We ran RPBE//r2SCAN+rVV10 on the reaction Al(CO)* + 3 F* → Al vacancy + AlF3(CO)(g) at a top Al atom (originally bonded to 3 F and 3 O) on fluorinated α-Al2O3 (0001) surface with an F coverage of 10.2 nm⁻² (rebuilt surface structure, A_cell = 1.37 nm²) (remark: not checked against measurements; the starting site has a lower form; the surface has many rebuilt forms, and lower ones may exist) and found that its desorption energy (E_des) of the etch product is 2.74 eV.
When the reaction Zr(CF3COO)4* → Zr vacancy + Zr(CF3COO)4(g) at a top Zr atom (originally bonded to 6 F) on β-ZrF4(100) (1.54 nm² cell) is calculated with RPBE//r2SCAN+rVV10 (remark: not checked against measurements; a state may be metastable), the desorption energy (E_des) of the etch product is -0.81 eV.
When the reaction Cu(NMe2)* → Cu vacancy + Cu(NMe2)(g) at a top Cu atom (originally bonded to 3 I) on CuI(110) surface (lateral cell area of 1.52 nm²) is calculated with ωB97M-V//r2SCAN+rVV10 (remark: not checked against measurements; includes a rearrangement of the surface; the vacancy's form may be peculiar to r2SCAN+rVV10), the desorption energy (E_des) of the etch product is 4.07 eV.
When the reaction Zn(NH2)2* → Zn vacancy + Zn(NH2)2(g) at a top Zn atom (originally bonded to 4 F and 1 O) on (10-10) surface of fluorinated wurtzite-type ZnO, 11.9 F atoms/nm² (lateral cell area of 1.34 nm²) is calculated with ωB97M-V//r2SCAN+rVV10 (remark: not checked against measurements; the surface is metastable, as it has a lower form), the desorption energy (E_des) of the etch product is 3.41 eV.
We ran r2SCAN+rVV10 on the reaction Al(NMe2)2* + F* → Al vacancy + AlF(NMe2)2(g) at a top Al atom (originally bonded to 5 F) on α-AlF3(01-12) at its fivefold site (1.92 nm² cell) (remark: not checked against measurements; a state may be metastable) and found that its desorption energy (E_des) of the etch product is 4.70 eV.
We ran HSE06-D3(BJ)//r2SCAN+rVV10 on the reaction Hf(NH3)* + 4 F* → Hf vacancy + HfF4(NH3)(g) at a top Hf atom (originally bonded to 6 F) on amorphous HfF4 (lateral cell area of 1.39 nm²) (remark: not checked against measurements; one site of one small amorphous model) and found that its desorption energy (E_des) of the etch product is 3.32 eV.
When the reaction In(CH3)2* + F* → In vacancy + InF(CH3)2(g) at a top In atom (originally bonded to 3 O and 3 F) on fluorinated bixbyite In2O3(111), with 3.4 F per nm² (1.78 nm² cell) is calculated with ωB97M-V//r2SCAN+rVV10 (remark: not checked against measurements; a state may be metastable), the desorption energy (E_des) of the etch product is 2.53 eV.
We ran RPBE//r2SCAN+rVV10 on the reaction Ni(N2H4)2* + 2 Cl* → Ni vacancy + NiCl2(N2H4)2(g) at a top Ni atom (originally bonded to 5 Cl) on NiCl2(10-14) surface (lateral cell area of 1.44 nm²) (remark: not checked against measurements; another spin state is close in energy) and found that its desorption energy (E_des) of the etch product is 0.73 eV.
We ran ωB97M-V//r2SCAN+rVV10 on the reaction La(SCH3)* + 2 F* → La vacancy + LaF2(SCH3)(g) at a top La atom (originally bonded to 9 F) on LaF3(0001) surface (lateral cell area of 1.33 nm²) (remark: not checked against measurements) and found that its desorption energy (E_des) of the etch product is 6.84 eV.
When the reaction ZrCl4* → ZrCl4(g) at the added Zr atom (originally bonded to 6 F) on β-ZrF4(100) with one additional formula unit of ZrF4 (lateral cell area of 1.54 nm²) is calculated with RPBE//r2SCAN+rVV10 (remark: not checked against measurements; a state may be metastable), the desorption energy (E_des) of the etch product is -0.26 eV.
We ran ωB97M-V//r2SCAN+rVV10 on the reaction Hf(acnac)2* + 2 F* → Hf vacancy + HfF2(acnac)2(g) (acnac = 4-iminopent-2-en-2-olate) at a top Hf atom (originally bonded to already come out onto the surface, 6.3 Å from its site, and has 6 F) on fluorinated m-HfO2(-111) with 18.3 F/nm² (rebuilt surface structure, A_cell = 1.31 nm²) (remark: not checked against measurements; the surface has many rebuilt forms, and lower ones may exist; the surface is metastable, as it has a lower form) and found that its desorption energy (E_des) of the etch product is 4.39 eV.
When the reaction Ga* + 3 F* → GaF3(g) at the added Ga atom (originally bonded to 6 F) on GaF3(01-12) with one added GaF3 unit (2.01 nm² cell) is calculated with rev-vdW-DF2//r2SCAN+rVV10 (remark: not checked against measurements), the desorption energy (E_des) of the etch product is 2.16 eV.
When the reaction Y(acac)3* → Y vacancy + Y(acac)3(g) at a top Y atom (originally bonded to 3 O and 3 F) on F-terminated bixbyite Y2O3(111) (3.1 F nm⁻²) (lateral cell area of 1.94 nm²) is calculated with r2SCAN+rVV10 (remark: not checked against measurements; a state may be metastable), the desorption energy (E_des) of the etch product is 6.28 eV.
We ran r2SCAN+rVV10 on the reaction GaBr* + 2 F* → Ga vacancy + GaF2Br(g) at a top Ga atom (originally bonded to 3 F and 2 O) on F-terminated β-Ga2O3(010) (11.6 F/nm²) (lateral cell area of 1.37 nm²) (remark: not checked against measurements; the surface is metastable, as it has a lower form) and found that its desorption energy (E_des) of the etch product is 4.99 eV.
We ran rev-vdW-DF2//r2SCAN+rVV10 on the reaction MgCl2(NH3)2* + 2 H* (on O) → Mg vacancy holding 2 H + MgCl2(NH3)2(g) at a top Mg atom (originally bonded to 5 O) on clean MgO(100) (lateral cell area of 1.41 nm²) (remark: not checked against measurements; a state may be metastable) and found that its desorption energy (E_des) of the etch product is 2.09 eV.